{"formula": "Ni₅IrFe₂", "sg": "No. 139", "xc": "optB88-vdW", "remark": "doubtful: it includes the strain energy of another functional's geometry", "formation energy [eV/atom]": -0.1}
{"formula": "FeMnB₈", "sg": "No. 10", "case": "-3% uniaxial strain along [001]", "xc": "revPBE", "density of states within about 0.2 eV of the Fermi level [states/eV per atom]": 0.163, "spin polarisation near the Fermi level [%]": -13.53, "largest spin moment on one atom [μB]": 0.509}
{"formula": "ZnCdMg₂O₄", "sg": "No. 99", "xc": "DFT-PBEsol", "volume [Å³/atom]": 11}
{"formula": "Zr₂HfSe₆", "case": "two-dimensional structure", "xc": "DFT-HSE06", "calculated smallest direct gap [eV]": 1.967}
{"formula": "VTi₃O₈", "sg": "No. 115", "case": "at 2.5 GPa", "xc": "RPBE", "density of states within about 0.4 eV of the Fermi level [states/eV per atom]": 0.236, "spin polarisation near the Fermi level [%]": 93.10, "largest spin moment on one atom [μB]": 0.969}
{"formula": "lithium chromium oxide", "sg": "No. 12", "xc": "DFT (LDA)", "net magnetic moment [μB/atom]": 0.0}
{"formula": "ZrPtS₄", "case": "two-dimensional structure, on the lattice of HfZrS4", "xc": "DFT (LDA)", "electron affinity [eV]": 5.2}
{"formula": "TiZrHfN₃", "sg": "No. 156", "xc": "WC", "calculated band gap [eV]": 0.0}